Task: estimate the transition-state theory on optB88-vdW//r2SCAN+rVV10 result for tris(methylcyclopentadienyl)yttrium adsorbed on a full inhibitor layer of (dimethylamino)trimethylsilane (bound by SiMe3(NMe2) + H* → SiC3H9* + C2H7N; 2.8 per nm²), less one molecule per cell, on OH-terminated amorphous SiO<sub>2</sub> (4.1 OH nm⁻²) (slab cell with a surface area of 1.45 nm²) (remark: not checked against measurements; one patch of a glass that a learned potential made; the slab has a lower form; with estimated vibrations).
Answer: molecular desorption activation energy from the local Arrhenius slope at 250 °C 1.16 eV, log10 of the rate constant for non-dissociative desorption in s⁻¹ at 150 °C 4.4, log10 of the rate constant for non-dissociative desorption in s⁻¹ at 250 °C 7.1 and log10 of the rate constant for non-dissociative desorption in s⁻¹ at 350 °C 8.8

Task: estimate the transition-state theory on r2SCAN+rVV10 result for (1-ethyl-1,4-cyclohexadiene)(ethylbenzene)ruthenium adsorbed on a full inhibitor layer of pyridine (bound by pyridine → C5H4N* + ½ H2; 4.7 per nm²), less one molecule per cell, on bare Cu(111) (1.48 nm² cell) (remark: not checked against measurements; with estimated vibrations).
Answer: molecular desorption activation energy from the local Arrhenius slope at 250 °C 0.82 eV, log10 of the frequency factor for molecular desorption in s⁻¹ at 250 °C 19.1, log10 of the rate constant for non-dissociative desorption in s⁻¹ at 150 °C 9.3, log10 of the rate constant for non-dissociative desorption in s⁻¹ at 250 °C 11.2 and log10 of the rate constant for non-dissociative desorption in s⁻¹ at 350 °C 12.4

Task: estimate the transition-state theory on HSE06-D3(BJ)//r2SCAN+rVV10 result for (2,4-dimethylpentadienyl)(ethylcyclopentadienyl)ruthenium adsorbed on hydroxylated monoclinic ZrO2(-111), with 4.5 bridging OH per nm² (1.33 nm² cell) (remark: not checked against measurements).
Answer: molecular desorption activation energy from the local Arrhenius slope at 250 °C 1.14 eV, log10 of the rate constant for non-dissociative desorption in s⁻¹ at 150 °C 4.6, log10 of the rate constant for non-dissociative desorption in s⁻¹ at 250 °C 7.2, log10 of the rate constant for non-dissociative desorption in s⁻¹ at 350 °C 8.9 and log10 of the rate constant for non-dissociative desorption in s⁻¹ at 450 °C 10.2

Q: What does transition-state theory on HSE06-D3(BJ)//r2SCAN+rVV10 give for butylsilane adsorbed on OH-terminated amorphous HfO<sub>2</sub> (6.7 OH nm⁻²) (slab cell with a surface area of 1.19 nm²) (remark: not checked against measurements; one patch of a glass that a learned potential made)?
A: The molecular desorption activation energy from the local Arrhenius slope at 250 °C is 0.95 eV, the log10 of the rate constant for non-dissociative desorption in s⁻¹ at 150 °C is 6.0, the log10 of the rate constant for non-dissociative desorption in s⁻¹ at 250 °C is 8.1, the log10 of the rate constant for non-dissociative desorption in s⁻¹ at 350 °C is 9.6 and the log10 of the rate constant for non-dissociative desorption in s⁻¹ at 450 °C is 10.6.

Q: What does transition-state theory on optB88-vdW//r2SCAN+rVV10 give for bis(acetylacetonato)dioxomolybdenum adsorbed on a full inhibitor layer of acetic acid (bound by AcOH → C2H3O2* + ½ H2; 7.4 per nm²), less one molecule per cell, on W (110), bare (slab cell with a surface area of 1.48 nm²) (remark: not checked against measurements; with estimated vibrations)?
A: The molecular desorption activation energy from the local Arrhenius slope at 250 °C is 0.83 eV, the log10 of the rate constant for non-dissociative desorption in s⁻¹ at 150 °C is 8.7, the log10 of the rate constant for non-dissociative desorption in s⁻¹ at 250 °C is 10.6 and the log10 of the rate constant for non-dissociative desorption in s⁻¹ at 350 °C is 11.8.

Q: What does transition-state theory on rev-vdW-DF2//r2SCAN+rVV10 give for tricarbonyl(2,3-dimethylbutadiene)ruthenium adsorbed on amorphous Si<sub>3</sub>N<sub>4</sub> surface with 4.3 F atoms and 4.3 NH groups per nm² (slab cell with a surface area of 1.16 nm²) (remark: not checked against measurements; one patch of a glass that a learned potential made; the slab has a lower form)?
A: The molecular desorption activation energy from the local Arrhenius slope at 250 °C is 0.58 eV, the log10 of the rate constant for non-dissociative desorption in s⁻¹ at 150 °C is 11.0 and the log10 of the rate constant for non-dissociative desorption in s⁻¹ at 250 °C is 12.4.

Q: What does transition-state theory on r2SCAN+rVV10 give for Mo(CO)6 adsorbed on a full inhibitor layer of trimethoxy(phenyl)silane (bound by SiPh(OMe)3 → SiC8H11O2* + CH3O*; 1.1 per nm²), less one molecule per cell, on clean TiN(100) (slab cell with a surface area of 1.78 nm²) (remark: not checked against measurements; its electronic state is in doubt; with estimated vibrations)?
A: The molecular desorption activation energy from the local Arrhenius slope at 250 °C is 1.98 eV, the log10 of the frequency factor for molecular desorption in s⁻¹ at 250 °C is 18.9, the log10 of the rate constant for non-dissociative desorption in s⁻¹ at 150 °C is -4.8, the log10 of the rate constant for non-dissociative desorption in s⁻¹ at 250 °C is -0.2 and the log10 of the rate constant for non-dissociative desorption in s⁻¹ at 350 °C is 2.8.

Q: What does transition-state theory on r2SCAN+rVV10 give for bis(ethylcyclopentadienyl)ruthenium adsorbed on a full inhibitor layer of (dimethylamino)trimethylsilane (bound by SiMe3(NMe2) → SiMe3(NMe2)*; 0.9 per nm²) on amorphous Al<sub>2</sub>O<sub>3</sub> with a surface F density of 7.2 nm⁻² (slab cell with a surface area of 1.11 nm²) (remark: not checked against measurements; crowded by its periodic images; one patch of a glass that a learned potential made; the slab has a lower form; with estimated vibrations)?
A: The molecular desorption activation energy from the local Arrhenius slope at 250 °C is 0.93 eV, the log10 of the frequency factor for molecular desorption in s⁻¹ at 250 °C is 18.2, the log10 of the rate constant for non-dissociative desorption in s⁻¹ at 150 °C is 7.1, the log10 of the rate constant for non-dissociative desorption in s⁻¹ at 250 °C is 9.3 and the log10 of the rate constant for non-dissociative desorption in s⁻¹ at 350 °C is 10.7.

Task: estimate the transition-state theory on optB88-vdW//r2SCAN+rVV10 result for (cyclopentadienyl)tris(dimethylamido)hafnium adsorbed on silicon (100)-(2×1) surface in which every dimer carries one NH<sub>2</sub> group and one hydrogen atom (NH<sub>2</sub> always on the same side of the row) (slab cell with a surface area of 1.18 nm²) (remark: not checked against measurements).
Answer: molecular desorption activation energy from the local Arrhenius slope at 250 °C 0.81 eV, log10 of the rate constant for non-dissociative desorption in s⁻¹ at 150 °C 9.6, log10 of the rate constant for non-dissociative desorption in s⁻¹ at 250 °C 11.5 and log10 of the rate constant for non-dissociative desorption in s⁻¹ at 350 °C 12.7

Task: estimate the transition-state theory on optB88-vdW//r2SCAN+rVV10 result for tetrakis(dimethylamido)hafnium adsorbed on theta-TaN(0001), NH-terminated, with NH filling all sites of the next N layer (slab cell with a surface area of 0.89 nm²) (remark: not checked against measurements; a structure isn't fully relaxed; its electronic state is in doubt).
Answer: molecular desorption activation energy from the local Arrhenius slope at 250 °C 1.02 eV, log10 of the rate constant for non-dissociative desorption in s⁻¹ at 150 °C 7.4, log10 of the rate constant for non-dissociative desorption in s⁻¹ at 250 °C 9.7, log10 of the rate constant for non-dissociative desorption in s⁻¹ at 350 °C 11.3 and log10 of the rate constant for non-dissociative desorption in s⁻¹ at 450 °C 12.4

Q: What does transition-state theory on optB88-vdW//r2SCAN+rVV10 give for tetrakis(dimethylamido)hafnium adsorbed on a full inhibitor layer of butyl(dimethylamino)dimethylsilane (bound by SiMe2(nBu)(NMe2) → SiC8H20N* + ½ H2; 1.9 per nm²), less one molecule per cell, on Ru (0001), bare (slab cell with a surface area of 1.57 nm²) (remark: not checked against measurements; the inhibitors move aside, over an unknown barrier; with estimated vibrations)?
A: The molecular desorption activation energy from the local Arrhenius slope at 250 °C is 2.07 eV, the log10 of the rate constant for non-dissociative desorption in s⁻¹ at 150 °C is -1.2, the log10 of the rate constant for non-dissociative desorption in s⁻¹ at 250 °C is 3.6 and the log10 of the rate constant for non-dissociative desorption in s⁻¹ at 350 °C is 6.8.

Q: What does transition-state theory on r2SCAN+rVV10 give for MoCl5 adsorbed on a full inhibitor layer of butanethiol (bound by BuSH → C4H9S* + ½ H2; 5.0 per nm²) on Mo(110)-(2×1)-O (0.5 ML, threefold hollow sites) (slab cell with a surface area of 1.82 nm²) (remark: not checked against measurements; each molecule is taken to wait as the bound ion; the adsorbed precursor is ionized, so this holds only at about one per cell; with estimated vibrations)?
A: The molecular desorption activation energy from the local Arrhenius slope at 400 °C is 1.49 eV, the log10 of the frequency factor for molecular desorption in s⁻¹ at 400 °C is 16.8, the log10 of the rate constant for non-dissociative desorption in s⁻¹ at 250 °C is 2.4, the log10 of the rate constant for non-dissociative desorption in s⁻¹ at 400 °C is 5.7 and the log10 of the rate constant for non-dissociative desorption in s⁻¹ at 550 °C is 7.7.